Simulation summary

## Cs4KF5 (R-3m)
HSE06 results
formation energy: -2.69 eV per atom

## KCu3Te2 (C2/m)
HSE06 results
calculated band gap: 1.43 eV

## K3Fe4O8 (P-4)
r2SCAN+U results
formation energy: -1.68 eV per atom

## silicon carbide (Pmn2_1)
PBE results
formation energy: -0.15 eV per atom
expt.: SiC (phase not stated): formation enthalpy -65.3 kJ/mol (298 K)

## FeRh2O6 (P42/mnm), element: Li
r2SCAN+U results
mean binding energy of Li in the voids: 2.98 eV per atom
mean voltage on filling with Li: 2.98 V
swelling on filling with Li: 11.1 %
Li atoms taken up per formula unit: 2
energy above rivals once filled with Li: 85 meV per atom

## Rb5Fe3Cl12 (P1)
r2SCAN+U+rVV10 results
net magnetic moment: 0.00 μB per atom

## NbMnAs (P-62m)
r2SCAN results
calculated band gap: 0.00 eV

## CrWF6 (R-3)
r2SCAN+U results
largest atomic moment: 2.36 μB
magnetisation: 0.00 T
lead of parallel spins over the best other order: -4 meV per magnetic atom

## Cs4Au2O (I4/mmm)
r2SCAN+rVV10 results
formation energy: -0.64 eV per atom

## silver aluminum sulfide (P3m1)
r2SCAN+rVV10 results
calculated band gap: 2.33 eV
expt.: AgAlS2 (chalcopyrite, I-42d): band gap 3.13 eV

## KSrPdSb (Ama2)
HSE06 results
calculated least direct gap: 0.76 eV

## TlPb2ScS4 (R-3m)
r2SCAN+rVV10 results
shear modulus: 25.4 GPa
Young's modulus: 65.7 GPa

## Rb2MnF5 (P4/mmm)
PBE results
formation energy: -2.69 eV per atom

## Sc2Zr2O7 (Cmm2)
r2SCAN results
formation energy: -3.57 eV per atom

## K2ThF6 (P-62m)
r2SCAN results
shear modulus: 22 GPa
Young's modulus: 57 GPa

## Cs5Cd2F9 (I4/mmm)
PBE0 results
band gap by PBE0: 6.89 eV

## Li2NiSi3 (R-3m)
r2SCAN results
net magnetic moment: 0.00 μB per atom

## MgIrGe (Pnma)
r2SCAN results
bulk modulus: 144 GPa

## AcRh (Fm-3m)
r2SCAN results
net magnetic moment: 0.00 μB per atom

## RbGdO2 (Fd-3m)
PBE results
largest atomic moment: 6.81 μB
magnetisation: 0.00 T
lead of parallel spins over the best other order: -5 meV per magnetic atom

## BiTh3Se4Br (Pm)
HSEsol results
net magnetic moment: 0.00 μB per atom

## MgNi2F6 (P4_2/mnm)
r2SCAN results
bulk modulus: 119 GPa

## LiBaTaSe4 (I222)
r2SCANh results
calculated band gap: 2.56 eV

## Ba2HgWO6 (Fm-3m)
r2SCANh results
calculated band gap: 3.64 eV